Simulation summary

Al7N5P2 (I-4m2)
functional: DFT (PBEsol)
formation energy per atom: -1.03 eV/atom

W2RuCu (P4/mmm)
functional: DFT-LDA
calculated band gap: 0.00 eV

Pb3STe2 (Immm), under biaxial strain of -1.5% in the (010) plane
functional: r2SCAN meta-GGA
E_strain: 6.242 meV per atom
average in-plane stress (tensile positive): -2.131 GPa

C12H14N4O2 (P21/c), P = 3 GPa
functional: r2SCANh
calculated band gap: 3.95 eV

Mg2Hg4Se5S (P1)
functional: r2SCAN meta-GGA
formation energy per atom: -0.65 eV/atom

V4W4Sn (Imm2), at 8 GPa
functional: r2SCAN meta-GGA
cell length a: 3.111 Å
b-axis lattice constant: 9.215 Å
cell parameter along the c axis: 9.300 Å
ρ: 13.18 g/cm³
average nearest-neighbor distance ⟨d_NN⟩: 2.591 Å
smallest first-neighbour distance of tin: 2.718 Å

PtNi4 (I4/mmm)
functional: DFT-LDA
lowest optical phonon frequency at Γ (imaginary shown as negative): 103.9 cm-1

Nb2Co3Cu (R-3m)
functional: DFT (PBEsol)
compression modulus: 242 GPa

Ca2TaCo4Si3 (P-4m2), same cell size and shape as Ca2TaIr4Si3
functional: optB86b-vdW
average DOS within approximately ±0.2 eV of the Fermi level: 0.837 states/eV per atom

Mg5BeNiSe8 (Immm)
functional: HSE06 hybrid DFT
calculated lowest direct bandgap: 0.910 eV

LuPdSn2 (P4/nmm)
functional: PET-OMat-S (machine-learned potential)
remark: without LO-TO splitting
ω_max(Γ): 159 cm-1

Sr4Al6O12S (I-43m)
functional: r2SCAN meta-GGA
mean atomic volume: 17.4 Å³ per atom